Computed values

Compound; Space group; Case; Functional; Remark; Result
alpha-Al2O3; R-3c; C on O's site next to C on O's site, charge 0, spin 1, about C1 symmetry, nucleus: O with 4 Al at 1.83 to 2.06 Å, 3.48 Å from the atom with the most spin; DD-PBE0 on HSE06 geometries; -; "isotropic ¹⁷O HFCC -9.24 MHz; anisotropic ¹⁷O hyperfine coupling constant b (A∥ = a + 2b) -1.85 MHz; ¹⁷O quadrupolar coupling constant CQ 2.02 MHz; integrated spin magnetization in the atom's Voronoi volume 0.024 electrons"
monoclinic ZrO2; P21/c; Al on Zr's site next to Cl on O's site, charge -1, spin 1/2, on the O site with 3 Zr at a mean 2.09 Å, about C1 symmetry, nucleus: O with 4 Zr at 2.12 to 2.30 Å, 2.12 Å from the atom with the most spin; DD-PBE0 on HSE06 geometries; -; "isotropic ¹⁷O HFCC 1.16 MHz; anisotropic ¹⁷O hyperfine coupling constant b (A∥ = a + 2b) -6.46 MHz; ¹⁷O quadrupolar coupling constant CQ 0.29 MHz; integrated spin magnetization in the atom's Voronoi volume 0.073 electrons"
monoclinic HfO2; P21/c; substitutional Hg impurity at the Hf site, charge -3, spin 1/2, about C1 symmetry, nucleus: O with 3 Hf at 2.07 to 2.16 Å, 2.64 Å from the atom with the most spin; r²SCAN on HSE06 geometries; "this charge is never the stable one; in a test radical the isotropic part was over 25% off the all-electron value"; "isotropic ¹⁷O HFCC -44.9 MHz; anisotropic ¹⁷O hyperfine coupling constant b (A∥ = a + 2b) -4.74 MHz"
HfZrO4; Pc; substitutional Co impurity at the Hf site, polar orthorhombic phase, Hf and Zr in alternate (001) planes, charge 0, spin 5/2, about C1 symmetry, nucleus: O with 1 Co at 2.05 Å, 2 Zr at 2.13 to 2.25 Å and 1 Hf at 2.26 Å, 2.05 Å from the atom with the most spin; HSE; a lower, rearranged state exists; "isotropic ¹⁷O HFCC -10.8 MHz; anisotropic ¹⁷O hyperfine coupling constant b (A∥ = a + 2b) -4.04 MHz; ¹⁷O quadrupolar coupling constant CQ -2.04 MHz; EFG asymmetry (Vxx − Vyy)/Vzz 0.73; integrated spin magnetization in the atom's Voronoi volume 0.139 electrons; PAW-sphere s spin population of the atom 0.007 electrons"
β-Ga2O3; -; substitutional Mg impurity at the Ga site adjacent to a substitutional Mg impurity at the Ga site, charge 0, spin 1, on the Ga site with 4 O at a mean 1.84 Å and the Ga site with 6 O at a mean 2.00 Å, about C1 symmetry, nucleus: O with 1 Ga at 1.88 Å and 2 Mg at 1.97 to 2.08 Å, with the most spin; DD-PBE0 on HSE06 geometries; -; "isotropic ¹⁷O HFCC -28.8 MHz; anisotropic ¹⁷O hyperfine coupling constant b (A∥ = a + 2b) -61.4 MHz; ¹⁷O quadrupolar coupling constant CQ -12.8 MHz; integrated spin magnetization in the atom's Voronoi volume 0.804 electrons"